initially adsorbate-free Mo(110) slab with H added at an areal density of 10.7 nm⁻², recoil ejection of Mo from the surface, kick along the outward normal to the Mo atom, which has 10 Mo-Mo and 3 Mo-H bonds to the surface and lies 1.06 Å below the highest atom, 0.84 nm² cell at 0 K, one trajectory after a recoil of 8.651 eV
functional: r2SCAN molecular dynamics
kinetic energy of the molybdenum atom's motion normal to the surface at 13.95 fs into the trajectory: 7.35 eV
kinetic energy of the molybdenum atom's motion normal to the surface at 27.15 fs into the trajectory: 6.10 eV
kinetic energy of the molybdenum atom's motion normal to the surface at 42.55 fs into the trajectory: 4.85 eV
kinetic energy of the molybdenum atom's motion normal to the surface at 57.95 fs into the trajectory: 3.72 eV
kinetic energy of the molybdenum atom's motion normal to the surface at 77.75 fs into the trajectory: 2.55 eV
kinetic energy of the molybdenum atom's motion normal to the surface at 104.15 fs into the trajectory: 1.55 eV